DFT results

InGa3Se4 in P3m1, #156, +2.4% uniaxial deformation along [11-20] by revPBE+D3(BJ) → theoretical smallest direct gap 0.370 eV
simple cubic antimony, at 1 GPa by PET-OMAD-S (machine-learned potential) → shear modulus (Hill average) 30.77 GPa, Young's modulus (Hill average) 79.69 GPa, elastic constant C11 153.1 GPa, elastic constant C12 20.56 GPa, elastic constant C44 17.35 GPa, Poisson's ratio (Hill average) 0.295 [observed: Sb (A7, R-3m) at ambient pressure: shear modulus = 20.7 GPa; Sb (R-3m) at ambient pressure: Young's modulus = 77.9 GPa (as-cast), Poisson's ratio = 0.33 (293 K)]